Ba3Mo2As4 in #63 by DFT (r2SCAN) => ρ 5.73 g/cc, decomposition energy ΔEd (compound minus competing phases) 41 meV atom⁻¹, atomisation energy per atom 4.14 eV per atom, N(EF) 0.32 per eV per atom